{"formula": "alpha-germanium", "case": "Mn interstitial, minimum-energy configuration at every charge state", "xc": "DD-r2SCAN", "defect relaxation volume in charge state +1 at EF = E_VBM [Å^3]": 12.4, "trace of the relaxation volume tensor for q = +1, EF at the CBM [Å^3]": 20.2, "linear strain dependence of the formation energy under in-plane biaxial tension on (001), defect charge +1, Fermi level pinned at the valence band edge [meV/%]": -75, "minimum ∂E_form/∂ε over orientations, uniaxial tension along [110] with lateral relaxation, charge state +1, Fermi level at Ev [meV/%]": -45, "maximum strain derivative of the defect formation energy over orientations, uniaxial tension along [110], charge state +1, Fermi level at the VBM [meV/%]": -28}
{"formula": "CH3CCH adsorbed on Si-terminated MnP-type RhSi(011) (axes b < a < c)", "xc": "detailed balance with unit sticking on optB88-vdW//rev-vdW-DF2", "remark": "the same calculation in rev-vdW-DF2 missed its lab check on binding energies", "log₁₀ of the desorption rate coefficient in s⁻¹ at 200 °C": -3.3, "log₁₀ of the desorption rate coefficient in s⁻¹ at 300 °C": 0.4, "log₁₀ of the desorption rate coefficient in s⁻¹ at 400 °C": 2.9}